First-principles data

Within DD-r2SCAN, osmium replacing germanium (OsGe) in rutile germanium(IV) oxide (net spin 2 μB at charge 0 and 1 μB at charge -1) (remark: such values missed their lab check) is found to have a reorganisation energy λ for q = 0, starting at the q = -1 equilibrium geometry of 0.78 eV, a S_HR in charge state 0, from the geometry of charge state -1 of 9.5, an effective mode energy in charge state 0, one-dimensional 0/-1 configuration coordinate of 77 meV, a reorganisation energy λ for q = -1, starting at the q = 0 equilibrium geometry of 0.76 eV, a S_HR in charge state -1, from the geometry of charge state 0 of 9.4 and an effective mode energy in charge state -1, one-dimensional 0/-1 configuration coordinate of 76 meV.
Titanium replacing boron (TiB) in cubic boron monoarsenide in F-43m, #216 (net spin 0 μB at charge +1 and 1 μB at charge 0, in a metastable form at charge 0) was studied in DFT (r2SCAN) (remark: it has rearranged away from the named sites; such values missed their lab check), where its reorganisation energy λ for q = +1, starting at the q = 0 equilibrium geometry equals 0.21 eV, its S_HR in charge state +1, from the geometry of charge state 0 equals 11, its effective mode energy in charge state +1, one-dimensional +1/0 configuration coordinate equals 18 meV, its reorganisation energy λ for q = 0, starting at the q = +1 equilibrium geometry equals 0.14 eV, its S_HR in charge state 0, from the geometry of charge state +1 equals 9.9 and its effective mode energy in charge state 0, one-dimensional +1/0 configuration coordinate equals 14 meV.
Carbon replacing arsenic paired with an arsenic vacancy (CAs–VAs) in GaAs (gallium monoarsenide) (net spin 1 μB at charge +1 and 0 μB at charge 0) was studied in HISS (remark: one charge is never the lowest (negative U); from an extrapolated curve; such values missed their lab check), where its reorganisation energy λ for q = +1, starting at the q = 0 equilibrium geometry equals 0.90 eV.
Within DFT (r2SCAN), Ag on Si's site in α-quartz SiO2 in P3221 (net spin 1 μB at charge -2 and 0 μB at charge -3, in a metastable form at charge -2) (remark: an unsure charge correction; such values missed their lab check) is found to have a reorganisation energy λ for q = -2, starting at the q = -3 equilibrium geometry of 1.45 eV and a reorganisation energy λ for q = -3, starting at the q = -2 equilibrium geometry of 1.21 eV.
Within DD-r2SCAN, strontium replacing hafnium paired with an oxygen vacancy (SrHf–VO) in monoclinic hafnium(IV) oxide in P21/c, #14 (on the O site with 3 Hf neighbours at a mean 2.08 Å, net spin 1 μB at charge -1 and 0 μB at charge -2) (remark: such values missed their lab check) is found to have a reorganisation energy λ for q = -1, starting at the q = -2 equilibrium geometry of 1.03 eV, a S_HR in charge state -1, from the geometry of charge state -2 of 31, an effective mode energy in charge state -1, one-dimensional -1/-2 configuration coordinate of 28 meV, a reorganisation energy λ for q = -2, starting at the q = -1 equilibrium geometry of 0.96 eV, a S_HR in charge state -2, from the geometry of charge state -1 of 30 and an effective mode energy in charge state -2, one-dimensional -1/-2 configuration coordinate of 26 meV.
Within DD-r2SCAN, platinum replacing aluminum (PtAl) in AlN (aluminium nitride) (net spin 2 μB at charge +1 and 3 μB at charge 0) (remark: such values missed their lab check) is found to have a reorganisation energy λ for q = +1, starting at the q = 0 equilibrium geometry of 0.74 eV, a S_HR in charge state +1, from the geometry of charge state 0 of 25, an effective mode energy in charge state +1, one-dimensional +1/0 configuration coordinate of 24 meV, a reorganisation energy λ for q = 0, starting at the q = +1 equilibrium geometry of 0.87 eV, a S_HR in charge state 0, from the geometry of charge state +1 of 28 and an effective mode energy in charge state 0, one-dimensional +1/0 configuration coordinate of 26 meV.
A substitutional boron impurity paired with a substitutional nitrogen impurity (BSi–NSi) in Si (elemental silicon) (net spin 0 μB at charge 0 and 1 μB at charge -1) was studied in HISS (remark: such values missed their lab check), where its reorganisation energy λ for q = 0, starting at the q = -1 equilibrium geometry equals 0.10 eV, its S_HR in charge state 0, from the geometry of charge state -1 equals 2.7, its effective mode energy in charge state 0, one-dimensional 0/-1 configuration coordinate equals 38 meV, its reorganisation energy λ for q = -1, starting at the q = 0 equilibrium geometry equals 0.09 eV, its S_HR in charge state -1, from the geometry of charge state 0 equals 2.5 and its effective mode energy in charge state -1, one-dimensional 0/-1 configuration coordinate equals 34 meV.
W on In's site next to interstitial O in InGaZnO4 in P2/m (with its cations ordered, on the In site with 6 O neighbours at a mean 2.19 Å, net spin 0 μB at charge +1 and 1 μB at charge 0, in a metastable form at charge +1) was studied in HISS (remark: such values missed their lab check), where its reorganisation energy λ for q = +1, starting at the q = 0 equilibrium geometry equals 1.10 eV, its S_HR in charge state +1, from the geometry of charge state 0 equals 29, its effective mode energy in charge state +1, one-dimensional +1/0 configuration coordinate equals 33 meV, its reorganisation energy λ for q = 0, starting at the q = +1 equilibrium geometry equals 1.14 eV, its S_HR in charge state 0, from the geometry of charge state +1 equals 31 and its effective mode energy in charge state 0, one-dimensional +1/0 configuration coordinate equals 32 meV.
Within DD-r2SCAN, hafnium replacing indium paired with an oxygen vacancy (HfIn–VO) in bixbyite diindium trioxide in Ia-3, #206 (on the In site with 6 O neighbours at a mean 2.19 Å, net spin 0 μB at charge +3 and 1 μB at charge +2) (remark: the pair isn't bound at some charges; such values missed their lab check) is found to have a reorganisation energy λ for q = +3, starting at the q = +2 equilibrium geometry of 0.88 eV, a S_HR in charge state +3, from the geometry of charge state +2 of 32, an effective mode energy in charge state +3, one-dimensional +3/+2 configuration coordinate of 23 meV and an effective mode energy in charge state +2, one-dimensional +3/+2 configuration coordinate of 20 meV.
Lithium replacing gallium paired with magnesium replacing gallium (LiGa–MgGa) in GaN (gallium mononitride) (net spin 2 μB at charge -1 and 1 μB at charge -2) was studied in DD-r2SCAN (remark: the pair isn't bound at some charges; from an extrapolated curve; such values missed their lab check), where its reorganisation energy λ for q = -1, starting at the q = -2 equilibrium geometry equals 0.64 eV and its S_HR in charge state -1, from the geometry of charge state -2 equals 16.
F on C's site next to a vacancy of C in 4H-SiC in P63mc (on the quasi-cubic site of C and the quasi-cubic site of C, net spin 1 μB at charge +2 and 0 μB at charge +1, in a metastable form at charge +1) was studied in hybrid DFT (HSE06) (remark: such values missed their lab check), where its reorganisation energy λ for q = +2, starting at the q = +1 equilibrium geometry equals 0.47 eV, its S_HR in charge state +2, from the geometry of charge state +1 equals 9.0, its effective mode energy in charge state +2, one-dimensional +2/+1 configuration coordinate equals 46 meV, its reorganisation energy λ for q = +1, starting at the q = +2 equilibrium geometry equals 0.51 eV, its S_HR in charge state +1, from the geometry of charge state +2 equals 8.9 and its effective mode energy in charge state +1, one-dimensional +2/+1 configuration coordinate equals 52 meV.
Within hybrid DFT (HSE06), a titanium vacancy (VTi) in antiferrodistortive strontium titanium trioxide (net spin 0 μB at charge 0 and 1 μB at charge -1, in a metastable form at charge 0) (remark: a lower electronic state was found; one charge is never the lowest (negative U); one charge would lose its carrier to a band; depends on the cell's size; may include a distortion of the host itself; such values missed their lab check) is found to have a reorganisation energy λ for q = 0, starting at the q = -1 equilibrium geometry of 0.89 eV, a S_HR in charge state 0, from the geometry of charge state -1 of 36, an effective mode energy in charge state 0, one-dimensional 0/-1 configuration coordinate of 18 meV, a reorganisation energy λ for q = -1, starting at the q = 0 equilibrium geometry of 1.27 eV, a S_HR in charge state -1, from the geometry of charge state 0 of 42 and an effective mode energy in charge state -1, one-dimensional 0/-1 configuration coordinate of 25 meV.
Within HISS, a tin vacancy (VSn) in rutile tin(IV) oxide in P42/mnm, #136 (net spin 0 μB at charge 0 and 1 μB at charge -1, in a metastable form at charge 0) (remark: the same atoms are lower as another defect; a lower electronic state was found; from an extrapolated curve; such values missed their lab check) is found to have a reorganisation energy λ for q = -1, starting at the q = 0 equilibrium geometry of 4.95 eV.
Copper replacing yttrium (CuY) in cubic yttrium sesquioxide (on the Y site with 6 O neighbours at a mean 2.28 Å, net spin 2 μB at charge 0 and 1 μB at charge -1, in a metastable form at charge -1) was studied in hybrid DFT (HSE06) (remark: such values missed their lab check), where its reorganisation energy λ for q = 0, starting at the q = -1 equilibrium geometry equals 1.10 eV, its S_HR in charge state 0, from the geometry of charge state -1 equals 29, its effective mode energy in charge state 0, one-dimensional 0/-1 configuration coordinate equals 32 meV, its reorganisation energy λ for q = -1, starting at the q = 0 equilibrium geometry equals 1.21 eV, its S_HR in charge state -1, from the geometry of charge state 0 equals 38 and its effective mode energy in charge state -1, one-dimensional 0/-1 configuration coordinate equals 27 meV.
Interstitial Ta in beta-Si3N4 in P63/m (net spin 2 μB at charge +1 and 1 μB at charge 0) was studied in DFT (r2SCAN) (remark: such values missed their lab check), where its reorganisation energy λ for q = +1, starting at the q = 0 equilibrium geometry equals 0.65 eV, its S_HR in charge state +1, from the geometry of charge state 0 equals 9.6, its effective mode energy in charge state +1, one-dimensional +1/0 configuration coordinate equals 56 meV, its reorganisation energy λ for q = 0, starting at the q = +1 equilibrium geometry equals 0.60 eV, its S_HR in charge state 0, from the geometry of charge state +1 equals 9.0 and its effective mode energy in charge state 0, one-dimensional +1/0 configuration coordinate equals 53 meV.
Aluminum at an interstitial site (Al(i)) in In4AsP3 in P-43m, #215 (an ordered alloy) was studied in r2SCAN+rVV10 with HSE06 band edges (remark: a lower state may be missing; an unsure finite-size correction; unreliable, as a larger cell changes the relaxation energy greatly), where its relaxation energy for hole capture in charge state +2 equals 0.20 eV.